{"compound": "pristine Ru(0001)", "system": "reaction TaCl5 → TaCl4* + Cl* at a full inhibitor layer of butanethiol (bound by BuSH → C4H9S* + ½ H2; 5.7 per nm²), lateral cell area: 1.57 nm²", "method": "optB88-vdW//r2SCAN+rVV10", "remark": "not checked against measurements; the inhibitors move aside, over an unknown barrier", "adsorbed-product state energy with respect to the isolated reactants [eV]": 1.16}
{"compound": "amorphous SiO2 with 4.1 OH per 100 Å² of surface", "system": "reaction O-[C4H12NSi]* + Mo(NMe2)4 → O-Mo(NMe2)3* + [C4H12NSi]NMe2 (Mo(NMe2)4 = tetrakis(dimethylamido)molybdenum) at a full inhibitor layer of bis(dimethylamino)dimethylsilane (bound by SiMe2(NMe2)2 + H* → SiC4H12N* + C2H7N; 2.1 per nm²), lateral cell area: 1.45 nm²", "method": "ωB97M-V//r2SCAN+rVV10", "remark": "not checked against measurements; its electronic state is in doubt; one patch of a glass that a learned potential made; the slab has a lower form", "adsorbed-product state energy with respect to the isolated reactants [eV]": 0.64}
{"compound": "bare TiN(100)", "system": "reaction MoCl5 → MoCl4* + Cl* at a full inhibitor layer of 1,3-diisopropylimidazol-2-ylidene (bound by IiPr → C9H15N2* + ½ H2; 1.7 per nm²), 1.78 nm² cell", "method": "optB88-vdW//r2SCAN+rVV10", "remark": "not checked against measurements; its electronic state is in doubt", "adsorbed-product state energy with respect to the isolated reactants [eV]": -3.02}
{"compound": "HfO2(-111) (monoclinic, hydroxylated, terminal OH 2.3/nm², bridging OH 2.3/nm²)", "system": "reaction O-H* + Ru(EtCp)2 → O-Ru(EtCp)* + EtCpH (Ru(EtCp)2 = bis(ethylcyclopentadienyl)ruthenium), lateral cell area: 1.31 nm²", "method": "r2SCAN+rVV10", "remark": "not checked against measurements", "adsorbed-product state energy with respect to the isolated reactants [eV]": 0.28, "net reaction energy with reactants and products at infinite separation [eV]": 1.99, "overall energy change from isolated reactants to isolated products (with annealing of the surface) [eV]": 1.64, "desorption energy of the gaseous by-product [eV]": 1.71}
{"compound": "bare Mo(110)", "system": "reaction MoO2Br2 → MoOBr2* + O* at a full inhibitor layer of butanethiol (bound by BuSH → C4H9S* + ½ H2; 5.9 per nm²), 1.54 nm² cell", "method": "rev-vdW-DF2//r2SCAN+rVV10", "remark": "not checked against measurements; the inhibitors move aside, over an unknown barrier", "adsorbed-product state energy with respect to the isolated reactants [eV]": -1.83}
{"compound": "bare cubic TaN(100), distorted", "system": "reaction Ru(dmbd)(CO)3 → RuC9H10O3* (in which its C bonds to the surface's N; Ru(dmbd)(CO)3 = tricarbonyl(2,3-dimethylbutadiene)ruthenium), 1.54 nm² cell", "method": "rev-vdW-DF2//r2SCAN+rVV10", "remark": "not checked against measurements; a structure isn't fully relaxed; its electronic state is in doubt; the ideal slab's distortion is peculiar to this cell", "adsorbed-product state energy with respect to the isolated reactants [eV]": -2.29}
{"compound": "pristine Cu(111)", "system": "reaction C2H5S* → C2H4 + SH* at a full inhibitor layer of diethyl disulfide (bound by Et2S2 → 2 C2H5S*; 2.7 per nm²), lateral cell area: 1.48 nm²", "method": "optB88-vdW//r2SCAN+rVV10", "remark": "r2SCAN+rVV10 missed its lab check on layers' densities and losses", "ΔE_rxn to the separated products [eV]": 1.21}
{"compound": "Si0.5Ge0.5(100) with Si–Ge dimers each carrying OH on the Si and H on the Ge, the OH alternating sides along the row", "system": "reaction Ge-H* + RuO4 → Ge-(RuO4·H)*, lateral cell area: 1.22 nm²", "method": "rev-vdW-DF2//r2SCAN+rVV10", "remark": "not checked against measurements; one random arrangement of the alloy", "energy of the adsorbed products relative to the separated reactants, with surface annealing [eV]": -2.88}
{"compound": "amorphous Ta2O5 with 4.7 OH per nm², carrying the product of O-H* + Ru(acac)2(CO)2 → O-Ru(acac)(CO)2* + Hacac", "system": "reaction Ru(acac)(CO)2* + H2 → RuH(CO)2* + Hacac, 1.27 nm² cell", "method": "ωB97M-V//r2SCAN+rVV10", "remark": "not checked against measurements; one patch of a glass that a learned potential made; the precursor's own reaction is doubtful; the reference surface relaxed to a lower form; the slab has a lower form", "adsorbed-product state energy with respect to the isolated reactants [eV]": 0.18, "net reaction energy with reactants and products at infinite separation [eV]": 0.98, "desorption energy of the gaseous by-product [eV]": 0.80}
{"compound": "amorphous MoO3 with an OH density of 4.1 nm⁻², as a model of native Mo oxide", "system": "reaction O-H* + Hf(MeCp)2Me2 → O-Hf(MeCp)Me2* + MeCpH (Hf(MeCp)2Me2 = dimethylbis(methylcyclopentadienyl)hafnium), lateral cell area: 1.46 nm²", "method": "HSE06-D3(BJ)//r2SCAN+rVV10", "remark": "not checked against measurements; one patch of a glass that a learned potential made", "net reaction energy with reactants and products at infinite separation [eV]": -0.83}
{"compound": "pristine W(110)", "system": "reaction HfCl4 → HfCl3* + Cl* at a full inhibitor layer of (3-aminopropyl)triethoxysilane (bound by APTES → SiC7H18NO2* + C2H5O*; 1.3 per nm²), lateral cell area: 1.48 nm²", "method": "r2SCAN+rVV10", "remark": "not checked against measurements; the inhibitors move aside, over an unknown barrier; the reference layer relaxed to a lower form", "adsorbed-product state energy with respect to the isolated reactants [eV]": -1.63}
{"compound": "disordered RuO2 layer on Ru(0001), with 3.8 OH per nm² (a model of ruthenium's native oxide)", "system": "reaction O-H* + Hf(NEtMe)4 → O-Hf(NEtMe)3* + HNEtMe (Hf(NEtMe)4 = tetrakis(ethylmethylamido)hafnium), 1.57 nm² cell", "method": "rev-vdW-DF2//r2SCAN+rVV10", "remark": "not checked against measurements; its electronic state is in doubt; one patch of a glass that a learned potential made", "adsorbed-product state energy with respect to the isolated reactants [eV]": -2.69, "net reaction energy with reactants and products at infinite separation [eV]": -1.36, "overall energy change from isolated reactants to isolated products (with annealing of the surface) [eV]": -1.69, "desorption energy of the gaseous by-product [eV]": 1.33}
{"compound": "Ge(100)-(2×1), with one H on each dimer atom", "system": "reaction B2H6 → B2H5* + H* (with further changes of bonds), 1.28 nm² cell", "method": "HSE06-D3(BJ)//r2SCAN+rVV10", "remark": "not checked against measurements; other bonds change too", "adsorbed-product state energy with respect to the isolated reactants [eV]": 1.61}
{"compound": "Cu2O(100) with 5.6 bridging OH per nm² (a model of copper's native oxide), carrying the product of O-H* + Ru(EtCp)(dmpd) → O-Ru(EtCp)* + Hdmpd", "system": "reaction Ru(EtCp)* + H2 → RuH* + EtCpH, 1.43 nm² cell", "method": "HSE06-D3(BJ)//r2SCAN+rVV10", "remark": "not checked against measurements; the precursor's own reaction is doubtful", "adsorbed-product state energy with respect to the isolated reactants [eV]": 0.18, "net reaction energy with reactants and products at infinite separation [eV]": 2.90, "desorption energy of the gaseous by-product [eV]": 2.72}